Computed values

DFT (r2SCAN) gives hexagonal pentatitanium trisilicide a density of 4.38 g/cm³, an energy above competing phases of -37 meV/atom, a cohesive energy of 5.48 eV/atom and a states at Fermi level of 0.49 per eV per atom. In experiments on Ti5Si3 (P63/mcm), the density is 4.3 g/cm³.
DFT (r2SCAN) predicts that Mg4CdZnN4 (space group P4/mmm) has a density of 3.31 g/cm³ and a cohesive energy of 3.44 eV/atom.
DFT (r2SCAN) gives Y4Si12O5 (space group P-3m1, no. 164) a density of 3.46 g/cm³, an energy above competing phases of 32 meV/atom and a cohesive energy of 5.70 eV/atom.
DFT (r2SCAN) gives Mg2Ga4Sn (space group I4/mmm, no. 139) a density of 5.27 g/cm³, an energy above competing phases of 37 meV/atom, a cohesive energy of 2.67 eV/atom and a states at Fermi level of 0.25 per eV per atom.
DFT (r2SCAN) gives YTc2 (space group C2/c) a density of 8.53 g/cm³, an energy above competing phases of 31 meV/atom, a cohesive energy of 5.69 eV/atom and a states at Fermi level of 0.87 per eV per atom.
DFT (r2SCAN) gives TiTaVO6 (space group P-421m) a density of 6.41 g/cm³, an energy above competing phases of 1 meV/atom and a cohesive energy of 6.87 eV/atom.
LAK predicts that K4MgP14 (space group P-1, no. 2) has a density of 1.89 g/cm³ and an energy above competing phases of 17 meV/atom.
DFT (r2SCAN) predicts that L10 FeNi (space group P4/mmm, no. 123) has a density of 8.52 g/cm³, an energy above competing phases of -8 meV/atom, a cohesive energy of 4.76 eV/atom and a states at Fermi level of 0.61 per eV per atom. Experiment gives FeNi (tetrataenite, P4/mmm) a density of 8.275 g/cm³ (calculated from cell).
r²SCAN+rVV10 gives CsBeSb (space group I4/mmm, no. 139) a density of 3.82 g/cm³, an energy above competing phases of 209 meV/atom and a cohesive energy of 2.69 eV/atom.
r²SCAN+rVV10 gives HgZnSnTe4 (space group P-42_1m, no. 113) a density of 6.38 g/cm³, an energy above competing phases of 22 meV/atom and a cohesive energy of 2.53 eV/atom.
SCAN predicts that rutile vanadium(IV) oxide has a density of 4.71 g/cm³. Experiment gives VO2 (P42/mnm) a density of 4.65 g/cm³ (tetragonal, theoretical density).
r²SCAN+rVV10 gives CuPt3O4 (space group Cmmm, no. 65) a density of 12.09 g/cm³, an energy above competing phases of 37 meV/atom, a cohesive energy of 4.77 eV/atom and a states at Fermi level of 0.38 per eV per atom.
DFT (r2SCAN) predicts that Sr2TmTaO6 (space group P2_1/c, no. 14) has a density of 7.47 g/cm³ and an energy above competing phases of -57 meV/atom.
DFT (r2SCAN) gives Pb2MnO4 (space group P4_2/mbc, no. 135) a density of 8.22 g/cm³, an energy above competing phases of 36 meV/atom and a cohesive energy of 4.47 eV/atom.
r²SCAN+rVV10 gives Mg4Te3I2 (space group I-4m2) a density of 3.78 g/cm³, an energy above competing phases of 28 meV/atom and a cohesive energy of 3.03 eV/atom.
DFT (r2SCAN) predicts that Os8Al4Ge3Si6 (space group C2/c) has a density of 11.12 g/cm³ and a cohesive energy of 6.06 eV/atom.
DFT (r2SCAN) gives InGa3As4 (space group I-42m) a density of 5.38 g/cm³, an energy above competing phases of 12 meV/atom and a cohesive energy of 3.23 eV/atom.
DFT (r2SCAN) predicts that Ru2ZnB (space group P-6m2, no. 187) has a density of 9.68 g/cm³, an energy above competing phases of 88 meV/atom, a cohesive energy of 5.21 eV/atom and a states at Fermi level of 0.75 per eV per atom.
DFT (r2SCAN) predicts that CaAg2Si2 (space group P4/nmm, no. 129) has a density of 5.37 g/cm³, an energy above competing phases of 157 meV/atom, a cohesive energy of 3.58 eV/atom and a states at Fermi level of 0.36 per eV per atom.
DFT (r2SCAN) predicts that ScIr2Al (space group Fm-3m, no. 225) has a density of 12.72 g/cm³, an energy above competing phases of -10 meV/atom, a cohesive energy of 6.56 eV/atom and a states at Fermi level of 0.06 per eV per atom.
r²SCAN+rVV10 gives Ba2CaBi2 (space group I-42d, no. 122) a density of 5.87 g/cm³, an energy above competing phases of 62 meV/atom, a cohesive energy of 3.44 eV/atom and a states at Fermi level of 0.01 per eV per atom.
r²SCAN+U gives MgCo2MnO6 (space group R3, no. 146) a density of 5.37 g/cm³.
DFT (r2SCAN) gives BaOs2Ir2B4 (space group P-4) a density of 13.10 g/cm³, an energy above competing phases of 107 meV/atom, a cohesive energy of 6.71 eV/atom and a states at Fermi level of 0.10 per eV per atom.
r²SCAN+rVV10 gives CaY2Te3 (space group Immm, no. 71) a density of 5.60 g/cm³, an energy above competing phases of 35 meV/atom, a cohesive energy of 4.71 eV/atom and a states at Fermi level of 0.43 per eV per atom.
DFT (r2SCAN) gives iridium diphosphide (space group Pbca, no. 61) a density of 9.30 g/cm³, an energy above competing phases of 33 meV/atom and a cohesive energy of 5.43 eV/atom. In experiments on IrP2 (P21/c), the density is 9.32 g/cm³ (300 K).
DFT (r2SCAN) gives LiAl3GeSb2 (space group P3m1, no. 156) a density of 3.93 g/cm³ and a cohesive energy of 3.33 eV/atom.
DFT (r2SCAN) predicts that Fe6GaTe6 (space group Fmmm, no. 69) has a density of 5.37 g/cm³, an energy above competing phases of 105 meV/atom, a cohesive energy of 3.49 eV/atom and a states at Fermi level of 0.08 per eV per atom.
DFT (r2SCAN) gives ZrTi3Ta16N24 (space group P312) a density of 11.96 g/cm³, an energy above competing phases of 2 meV/atom, a cohesive energy of 7.42 eV/atom and a states at Fermi level of 0.06 per eV per atom.
r²SCAN+rVV10 predicts that Ag8TlSe (space group Cmcm, no. 63) has a density of 9.91 g/cm³, a cohesive energy of 3.12 eV/atom and a states at Fermi level of 0.246 per eV per atom.
r²SCAN+rVV10 gives LiNiGa2 (space group Fm-3m) a density of 6.92 g/cm³, an energy above competing phases of 11 meV/atom, a cohesive energy of 3.54 eV/atom and a states at Fermi level of 0.23 per eV per atom.
DFT (r2SCAN) predicts that LiPa2Ru4Sn (space group P4/mmm, no. 123) has a density of 11.70 g/cm³, a cohesive energy of 5.70 eV/atom and a states at Fermi level of 0.493 per eV per atom.
rev-vdW-DF2 predicts that WSiP3 (space group P3m1) has a density of 5.63 g/cm³ and an energy above competing phases of 20 meV/atom.